Computed values

## O-deficient site (V_O) with 2 H added, close to the a-Al2O3/a-InGaZnO4 interface, at a depth of 1.5 Å in amorphous InGaZnO4 from interface 1
HSE06 results
remark: one site in one model; a nearby site is lower; a lower state of another sort isn't counted; a lower structure may be missing; the passivant doesn't stay bonded at the defect; includes a wider rearrangement of the stack; not checked against measurements
binding energy, positive = bound, referenced to 2 separate H interstitial atoms 4.7 Å into the amorphous InGaZnO4, at E_F = E_V(a-InGaZnO4): -0.74 eV
E_bind (>0 if bound) with respect to 2 separate H_i at 4.7 Å inside a-InGaZnO4, E_F at the a-InGaZnO4 mid-gap: -0.74 eV